DFT results

Task: estimate the r2SCAN+rVV10 result for monolayer H-terminated Si(111) (one H per top Si atom) after uptake of a further 3.5 H atoms per nm² (in-plane supercell area: 1.15 nm2) (remark: a rebuilt layer, which a real surface needn't reach; from a provisional projection).
Answer: initial-state average ICOHP of the back bonds to Si left unbroken, for surface Si that gains 1 added H neighbours -5.54 eV and post-modification mean ICOHP of surviving Si-Si back bonds at surface Si bonded to 1 added H -5.63 eV